Computed values

CaNiPt2 in R-3m was studied in DFT (r2SCAN), where its shear modulus equals 68.2 GPa, its Young's modulus equals 177 GPa, its Poisson ratio equals 0.30, its density equals 11.9 g/cm³, its hydrostatic bulk modulus equals 149 GPa and its universal anisotropy index equals 0.21.
Within DFT (r2SCAN), MgAu<sub>2</sub> in I4/mmm is found to have a shear modulus of 22.1 GPa, a Young's modulus of 62.0 GPa, a Poisson ratio of 0.40, a density of 13.2 g/cm³, a hydrostatic bulk modulus of 104 GPa and a universal anisotropy index of 13.
Within DFT (r2SCAN), Co3Pd3Pt2 in Cmmm is found to have a shear modulus of 83.1 GPa, a Young's modulus of 219 GPa, a Poisson ratio of 0.32, a density of 13.3 g/cm³, a hydrostatic bulk modulus of 202 GPa and a universal anisotropy index of 0.93.
Within DFT (r2SCAN), CrRu<sub>4</sub>Al<sub>3</sub> in I4/mmm is found to have a shear modulus of 123 GPa, a Young's modulus of 316 GPa, a Poisson ratio of 0.28, a density of 8.52 g/cm³, a hydrostatic bulk modulus of 242 GPa and a universal anisotropy index of 0.00.